Simulation summary

With DD-PBE0 on HSE06 geometries, we obtain for the complex formed by F in an interstitial position and a Sc substitutional on Si (F_i–Sc_Si) in 4H-SiC (4H polytype, charge -1, spin 1/2, on the quasi-cubic site of Si, about C1 symmetry, nucleus: C with 3 Si at 1.81 to 1.92 Å and 1 Sc at 2.26 Å, with the most spin) (remark: this charge is never the stable one) an isotropic HFCC for ¹³C of 52.3 MHz, a dipolar ¹³C hyperfine coupling constant T (A∥ = a_iso + 2T) of 53.4 MHz and a local spin population from Voronoi analysis of 0.564 electrons.
With PBEsol on HSE06 geometries, we obtain for a Nb substitutional on Ga (Nb_Ga) in GaP (charge +1, spin 1/2, about D2d symmetry, nucleus: P with 4 Ga at 2.35 to 2.36 Å, 4.55 Å from the atom with the most spin, mean of 4 alike) a local spin population from Voronoi analysis of 0.003 electrons.
Calculations on the etch step (*N)2(*NH)Si(CH3) + HF(g) + H2O(g) → (*N)2SiF(CH3)···*NH2 + H2O(g) (HF adding across the Si-N back bond (to *NH), with H2O as the proton's relay) on β-phase Si3N4 (0001) surface functionalized with NH2 at 6.0 groups/nm² and NH at 6.0 groups/nm² (1.50 nm² surface cell) with rev-vdW-DF2//r2SCAN+rVV10 (remark: r2SCAN+rVV10 missed its lab check on barriers; a proton is already shared or passed in the adsorbed state) yield a forward barrier from the adsorbed state of 1.35 eV.
With DFT (r2SCAN), we obtain for Br trapped at a vacancy of Si in VSi2 (P6222) (Br next to 5 V and 9 Si) a q_Bader(Br) of -0.75 e and a V_Bader(Br) of 16.7 Å3.
Calculations on a short-circuited Ru(0001)/ZrO2(111)/Ru(0001) capacitor with a polar Pca2_1 film (6 cation planes thick, hcp Ru strained to fit the film, abrupt single-domain model, polarization counted from cubic fluorite, polarized from bottom to top, with one O vacancy just under cation plane 3 from the bottom (by its place in the cubic fluorite), on a site that is fourfold in the bulk, one per 46 Å², neutral cell) with LDA on r2SCAN+rVV10 geometries (remark: not checked against measurements) yield an E_f(vacancy) (vs. O2 at 0 K, uncorrected) of 6.39 eV.
With HSE06 on r2SCAN geometries, we obtain for a Ga atom (bonded to 4 O at 1.82 to 1.90 Å) (the lower in coupling of 2 such) in amorphous indium-gallium oxide (1:5 In:Ga) (quenched, defect-free, sample ID 7) (remark: such values missed their lab check; a learned potential made the glass) a ⁷¹Ga quadrupolar coupling constant C_Q of 22.4 MHz.
With RPBE//rev-vdW-DF2, we obtain for the reaction SiH2I2* → SiHI2* + H* on Si-terminated tetragonal MoSi2(112) precovered with 6.5 Br per nm² (1.24 nm² cell) (remark: not checked against measurements; the surface itself rearranges; the layer rearranges into a higher form than its reference, and a lower one may exist; the layer has a lower arrangement that the search missed) a reaction energy with each species adsorbed separately of 1.07 eV.
Calculations on the aqueous oxidation of the Si-H bond of SiH(GeH3)2-H (a cluster model of SiGe) by H2O2 with F⁻ (3 further explicit waters, etchant at 1 mol/L, its parts already together, multistep oxidation) with ωB97M-V/C-PCM//B3LYP-D4 (remark: this method missed its lab check; the change with temperature is unreliable) yield a log10 of the Eyring rate constant per bond (s⁻¹) at 80 °C and 1 M preassociated etchant of -7.0.
With DFT (r2SCAN), we obtain for a Zn atom (bonded to 4 O; 3.43 Å from the defect) at interstitial H (charge +1; as a hydroxyl; nearest metals Ga at 2.4 Å, Ga at 2.5 Å, Zn at 2.6 Å, Zn at 2.7 Å and Ga at 2.9 Å) in amorphous In-Ga-Zn oxide (In:Ga:Zn = 1:3:6) (remark: such values missed their lab check; a learned potential made the glass) a QCC C_Q for Zn-67 of -15.0 MHz and an asymmetry parameter of the nuclear quadrupole interaction of 0.42.
With ωB97M-V/C-PCM//B3LYP-D4, we obtain for the aqueous oxidation of the Si-Si bond of SiH2-SiH2 in the ring SiH2(SiH2)5 (a cluster model of amorphous silicon) by peracetic acid (3 further explicit waters, etchant at 1 mol/L, one-step oxidation) (remark: this method missed its lab check; the change with temperature is unreliable) a common logarithm of the transition-state theory (TST) rate per bond per second in 1 molar etchant at 80 °C of -7.6.
With DFT (r2SCAN), we obtain for a Zn atom (bonded to 4 O; 2.30 Å from the defect) at an O vacancy holding one H (charge -1; as H on metal; the missing O was bonded to 1 In and 2 Zn; nearest metals Zn at 1.6 Å, Zn at 1.8 Å, In at 1.8 Å, Zn at 2.8 Å and In at 2.9 Å) in amorphous oxide with a metal composition of In:Ga:Zn = 1:1:4 (remark: such values missed their lab check; a learned potential made the glass; metals trap two of the electrons, and in HSE06 such forms are almost never as stable as charge +1) a QCC C_Q for Zn-67 of -30.6 MHz and an asymmetry parameter of the nuclear quadrupole interaction of 0.61.
Calculations on the gas-phase ligand-exchange reaction TaBr5 + GeH4 → TaHBr4 + GeH3Br with r2SCAN-D4//ωB97X-D3(BJ) (remark: not checked against measurements) yield a ΔH_rxn at 298 K of 45.9 kJ mol⁻¹.
Calculations on the reaction N-H* + AlH3(NMe3) → N-AlH2(NMe3)* + H2 (first ligand exchange) on AlN(10-10), with one NH2 on each top Al and one H on each top N (0.93 nm² cell) with HSE06-D3(BJ)//r2SCAN+rVV10 (remark: r2SCAN+rVV10 missed its lab check on barriers; a higher saddle may lie on the way; a lower path may exist; other bonds change too) yield a reverse barrier height measured from the adsorbed product state of 1.95 eV.
Calculations on the gas-phase protolysis MoCl4F + HF → MoCl3F2 + HCl with CCSD(T)//ωB97X-D3(BJ) (remark: the same calculation in ωB97M-V missed its lab check on transition metals' reaction enthalpies) yield a ΔH_rxn at 298 K of -1.0 kJ mol⁻¹.
Calculations on the reaction Si-N + HCl → Si-Cl + H-N of one molecule with one Si-N bond in Si52N56H16 model of Si-rich a-SiN:H with 13% hydrogen content (at one 1.78 Å bond selected for its low-energy transition state, attacked Si coordinated to 3 N and 1 Si, leaving N to 3 Si at 103° and 113° to that bond) with PBE0-D3(BJ) on r2SCAN+rVV10 geometries (remark: not checked against measurements; the glass is a bond-switching model) yield an energy of the pre-reaction complex relative to the gas-phase molecule and the bare glass of -0.47 eV.
Calculations on Ni2Si (Pnma) (Co2Si-type structure, axes b < a < c, in shear on (010) along [100], other stresses relaxed) with DFT (PBEsol) (remark: not checked against measurements) yield an engineering shear strain at peak shear stress of 19.7 %.
Calculations on a free-standing (112) film of 8 cation layers cut from tetragonal (P42/nmc) ZrO2 (indexed on a 3.6 × 3.6 × 5.2 Å cell, with 3 × (O replaced by NH) on each face per 37 Å² cell) with PBEsol on r2SCAN+rVV10 geometries (remark: not checked against measurements; the bare film is only metastable) yield a formation energy per NH replacing one O of the pristine slab, using NH3 and producing H2O (negative if favorable) of 0.813 eV.
With HISS, we obtain for a pristine Si-O bond near the interface of nitrided SiO2 on the Si(001) substrate (0.9 Å into the amorphous SiO2 from interface 1, total charge 0, reaction: among the atoms of Si-O + H2O, a step that breaks O-H and forms Si-O and O-H) (remark: one path at one site in one model; a more direct path may be much lower; a higher saddle may be missing; not checked against measurements) a reverse energy barrier of 0.56 eV.
With CCSD(T)//ωB97X-D3(BJ), we obtain for the gas-phase dissociative electron attachment e⁻ + HfH(NMe2)2 → Hf(NMe2)2⁻ + H (remark: not checked against measurements) a minimum energy thermochemically required for the reaction at 0 K of 2.88 eV.
With hybrid DFT (HSE06), we obtain for a near-interface V_O–H defect in the a-SiO2/β-Ga2O3(-201) stack (1.0 Å on the β-Ga2O3 side of interface 1) (remark: one site in one model; the passivant doesn't stay bonded at the defect; a nearby site is lower; a lower state of another sort isn't counted; includes a wider rearrangement of the stack; its depth differs with its charge; this method missed its lab check) an ε(+3/+1) − E_VBM(β-Ga2O3) of 2.40 eV.
Calculations on gaseous Mo(MeCp)(CO) (name: carbonyl(methylcyclopentadienyl)molybdenum) with ωB97M-V//ωB97X-D3(BJ) (remark: a ground state's spin is unsure) yield an adiabatic electron affinity of 0.65 eV.
Calculations on a bilayer of HfSSe (S-Hf-Se from the bottom) in AbC AcB stacking (registry given bottom first, anions in caps) with rev-vdW-DF2 (remark: not checked against measurements; sensitive to the choice of valence shells) yield a d_int (distance between the layers' facing atomic planes) of 3.082 Å.
Calculations on polar orthorhombic (Pca21) ZrO2 with Nd on 6.25% of the cation sites and compensating vacancies on 1.56% of the O sites (ε = -2% (biaxial), (001) film, Zr30Nd2O63 SQS supercell, uniform P reversal, oxygen moving across the cation planes via a Pbcm structure) with DFT (r2SCAN) (remark: not checked against measurements) yield a polarization switching barrier of 123.8 meV per formula unit, a ΔE(reversed − initial), same dopant site occupancy of 3.9 meV per formula unit and a P_s along c (ΔP/2) of 65.4 μC cm⁻².
Calculations on the complex formed by a Sn substitutional on Hf and an Al substitutional on Hf (Sn_Hf–Al_Hf) in monoclinic HfO2 (charge 0, spin 1/2, about C1 symmetry, nucleus: O with 3 Hf at 2.03 to 2.16 Å, 2.92 Å from the atom with the most spin) with r2SCAN on HSE06 geometries (remark: a lower, rearranged state exists; in a test radical the isotropic part was over 25% off the all-electron value) yield a ¹⁷O isotropic hyperfine coupling constant of -6.38 MHz and an anisotropic part b of the ¹⁷O hyperfine interaction (A∥ = a_iso + 2b) of -6.13 MHz.
With harmonic transition-state theory on r2SCAN+rVV10//rev-vdW-DF2, we obtain for the reaction Zr(C2H5)CpCl2* → Zr(C2H4)CpCl2* + H* on Al-terminated D023-ZrAl3(110) (remark: the same calculation in rev-vdW-DF2 missed its lab check on barriers; the barrier may be too low, as DFT didn't follow the whole path; the barrier may be far too high, as the path may not begin at the reactant's lowest pose) a log10 of the reverse reaction rate per site in s⁻¹ at unit coverages and 300 °C of 3.6.
With DFT (r2SCAN), we obtain for interstitial Cl in MoN (Pnma) (most stable site, Cl takes a site of N and pushes that atom out, Cl next to 6 Mo and 7 N, host N displaced off the lattice sites) a q_Bader(Cl) of -0.80 e and a V_Bader(Cl) of 13.6 Å3.
With DFT (r2SCAN), we obtain for H interstitial in amorphous In-Sn-O (In:Sn = 5:1) (defect charge -1, OH group bound through O to two Sn (2.16, 2.27 Å) and one In (2.24 Å), next-nearest O at 1.66 Å from H) (remark: a learned potential made the glass; this method's wavenumbers just missed their lab check) a harmonic O-H stretching frequency of 3047 cm⁻¹, a r(O–H) of 1.000 Å and a Bader atomic charge of H of 0.63 e.
Calculations on a Ga atom (neighbours O at 1.80, 1.82, 1.85 and 1.92 Å; nearest metal Ga at 2.93 Å; 2.25 Å from the defect) at an O vacancy with one H 2.1 Å away (charge 0; as H on metal; the missing O was bonded to 3 Ga; the metals nearest to the vacant site are Ga at 1.1 Å, Ga at 1.8 Å, Ga at 3.0 Å, Ga at 3.5 Å and Ga at 3.7 Å) in amorphous Ga2O3 (a-Ga2O3) with LAK on r2SCAN geometries (remark: a learned potential made the glass; this form is never the stable one in HSE06) yield a local s spin magnetization inside the PAW sphere of -0.001 electrons, a p contribution to the atom's net spin in its projector augmented-wave (PAW) sphere of -0.001 electrons and a spin-up minus spin-down d occupation in the atom's PAW sphere of 0.002 electrons.
With PBEsol on HSE06 geometries, we obtain for the complex formed by a N substitutional on O and a N substitutional on O (N_O–N_O) in cubic Y2O3 (charge +2, spin 1, about C2 symmetry, nucleus: N with 1 N at 1.27 Å and 3 Y at 2.36 to 2.58 Å, part of the defect and with the most spin, mean of 2 alike) an a_iso(¹⁴N) of 5.28 MHz, a ¹⁴N anisotropic hyperfine constant b (A∥ = a + 2b) of -9.92 MHz, an e²Qq/h (¹⁴N) of 0.71 MHz and a local spin population from Voronoi analysis of 0.812 electrons.
Calculations on the reaction Se-Se + CH3OH → Se-OCH3 + H-Se of one molecule with one Se-Se bond in non-crystalline GeSe2 (representative site, Se–Se bond 2.35 Å, attacked Se bound to 1 Se and 1 Ge, leaving Se bound to 1 Se and 1 Ge at 97° to the bond) with PBE0-D3(BJ) on r2SCAN+rVV10 geometries (remark: barely checked against measurements; a learned potential made the glass; probably about 0.2 eV too low, to judge by coupled cluster on molecules; includes a lasting rearrangement of the glass) yield an energy of the activated complex relative to the free gas and the bare glass of 2.11 eV.
With r2SCAN ΔSCF on r2SCAN+rVV10 geometries, we obtain for a C atom (bonded to 3 H and C) of intact adsorbed acetic acid on a-Ta2O5 (4.7 OH/nm²) (surface coverage 0.79 nm⁻²) (remark: its lab check passed, but had no case like this; one small patch, and a learned potential made the glass; the surface is metastable, as it has a lower form; at best metastable, as a reacted form is lower) a C 1s BE (vs. E_vac of the adsorbate-free surface, one-point calibration to experiment) of 290.49 eV.
With optB88-vdW//rev-vdW-DF2, we obtain for the reaction Rh(acac)(cod)* → Rh(cod)* + acac* on Rh(211) precovered with 11.2 B per nm² (1.78 nm² cell, acac: acetylacetonate, cod: 1,5-cyclooctadiene) (remark: the same calculation in rev-vdW-DF2 missed its lab check on clean surfaces' barriers; the surface itself rearranges) an activation barrier relative to the adsorbed reactant of 0.46 eV.